monoclinic Sc$_2$AlN$_3$ [#12]; PET-MAD-S 1.6 (machine-learned potential); V/N 10 A^3/atom
trigonal ZrSnSe$_4$ [#164]; rev-vdW-DF2; calculated bandgap energy 0.3 eV
La2BiAl3O9 [P-3m1]; MACE-MPA-0 (machine-learned potential) (remark: without LO-TO splitting); highest phonon wavenumber at q = 0 (without LO–TO splitting) 737 1/cm
cubic CaTaO$_3$ [#221]; DFT-LDA; V/N 12 A^3/atom
monoclinic AlW$_3$Mo$_4$ [#3], [010], [100] shear strain component = +3.6%; rVV10; electronic density of states near the Fermi level (within about 0.2 eV) 0.562 states/eV per atom
cubic perovskite lead metastannate; r2SCAN meta-GGA; length of lattice vector a 4.081 Å; crystallographic density D$_x$ 9.136 g/cm^3; mean NN distance 2.209 Å [experiment: PbSnO3 (phase not stated): density = 8.1 g/cm³]
tetragonal TaNiGa$_2$ [#139]; PET-OMat-S (machine-learned potential) (remark: doubtful: it relaxed to a cell whose proportions differ from the given one's by over 8%); E$_{form}$ 0.0 eV/atom
orthorhombic ordered Ba$_{0.5}$Sr$_{0.5}$HfO$_3$ [#38], (001) biaxial strain, ε = +1%; DFT-LDA; longest Sr–X distance (X = first-shell neighbor) 2.921 Å; lattice strain perpendicular to the (001) planes -0.699 %